Computed values

*HCOOH + *O → *HCOO + *OH on Mo(321)
functional: harmonic transition-state theory on r2SCAN+rVV10//rev-vdW-DF2
remark: the same calculation in rev-vdW-DF2 missed its lab check on barriers
log10 of the forward reaction rate per site in s⁻¹ at unit coverages and 200 °C: 10.7
log10 of the forward reaction rate per site in s⁻¹ at unit coverages and 300 °C: 10.9
log10 of the forward reaction rate per site in s⁻¹ at unit coverages and 400 °C: 11.1
lg(k_rev/s⁻¹) at 300 °C, site-normalised, unit coverages: 4.9

formation of surface-bound C6H6 and H from adsorbed cyclo[CH2CHCHCHCHCH] on Ru(0001)
functional: harmonic transition-state theory on optB88-vdW//rev-vdW-DF2
remark: the same calculation in rev-vdW-DF2 missed its lab check on barriers
log10 of the forward rate coefficient in s⁻¹ at 200 °C: 8.7
log10 of the forward rate coefficient in s⁻¹ at 300 °C: 9.5
log10 of the forward rate coefficient in s⁻¹ at 400 °C: 10.1
lg(k_rev/s⁻¹) at 300 °C, site-normalised, unit coverages: 3.3

the reaction cyclo[CCH(O)CH2CH2CCHCH2CH]* → cyclo[CCH(O)CH2CH2CCHCHCH]* + H* on Rh(111)
functional: harmonic transition-state theory on rev-vdW-DF2
remark: this method missed its lab check on barriers
log10 of the forward rate coefficient in s⁻¹ at 200 °C: 8.3
log10 of the forward rate coefficient in s⁻¹ at 300 °C: 9.1
log10 of the forward rate coefficient in s⁻¹ at 400 °C: 9.7
lg(k_rev/s⁻¹) at 300 °C, site-normalised, unit coverages: 2.2

decomposition of adsorbed Ir(acac)(CO)2 to adsorbed Ir(CO)2 and adsorbed acetylacetonate on the (211) surface of iridium, acac: acetylacetonate
functional: harmonic transition-state theory on rev-vdW-DF2
remark: this method missed its lab check on barriers; the barrier may be too low, as DFT didn't follow the whole path
log10 of the forward rate coefficient in s⁻¹ at 200 °C: 12.4
log10 of the forward rate coefficient in s⁻¹ at 300 °C: 12.5
log10 of the forward rate coefficient in s⁻¹ at 400 °C: 12.5
lg(k_rev/s⁻¹) at 300 °C, site-normalised, unit coverages: 6.4
reactive sticking coefficient at 300 °C (log10): 0.0